Computed values

Crystal, Space group, Case, Method, Remark, Result
BaCaAsF, P4/nmm, -, PBEsol, -, lowest zone-center optical phonon frequency (negative if imaginary) 41.84 cm⁻¹
MgZnO2, "P-4m2, tetragonal", at 20 GPa, rigid-ion Morse (force field), -, cell volume per atom 9.5 Å³/atom
TiAuCl6, "P-1, triclinic", -, r²SCAN, doubtful: so small a gap may close between the k-points, computed bandgap energy 0.01 eV
Sr2BaCaMg2P2As2, "Cm, monoclinic", -, PBEsol, -, E_f -1.06 eV per atom